Computed values

| Compound | Symmetry | Method | Lattice thermal conductivity estimated with the Slack equation at 300 K [W/(m·K)] |
|---|---|---|---|
| MgMn2Te3 | P4/nmm, tetragonal | Slack's formula on r2SCAN+rVV10's elastic constants | 1.1 |
| BeB9O13(OH)3 | P1, triclinic | Slack's formula on r2SCAN's elastic constants | 37.5 |